At the r²SCAN level, F2Mg (P42/mnm, #136) (rutile-type structure, in tension along [001], other stresses relaxed) (remark: past the first instability in r2SCAN) shows an interatomic distance of the most elongated Mg-F neighbor pair at 35% strain in tension of 2.375 Å, an interatomic distance of the most elongated Mg-F neighbor pair at 37.5% strain in tension of 2.408 Å and an interatomic distance of the most elongated Mg-F neighbor pair at 40% strain in tension of 2.441 Å.